Simulation summary

Crystal	Symmetry	Functional	Result
ZnGe<sub>2</sub>P<sub>2</sub>	C2	r²SCAN+rVV10	crystallographic density D<sub>x</sub> 4.46 g cm⁻³; formation energy with respect to competing phases 12 meV/atom; cohesion energy 3.59 eV atom⁻¹
zirconium technetium oxide ZrTcO<sub>4</sub>	P2/c	hybrid DFT (HSE06)	calculated bandgap 3.19 eV